Calculated properties

| formula | space group | functional | remark | top optical phonon [cm-1] |
|---|---|---|---|---|
| monoclinic ordered InTe0.5Se0.5 | Cm | r2SCAN+D3(BJ) | doubtful: it relaxed to a cell whose proportions differ from the given one's by over 8%; without LO-TO splitting | 208 |
| monoclinic Hg2Ag3 | C2/m | DFT (PBEsol) | without LO-TO splitting | 130 |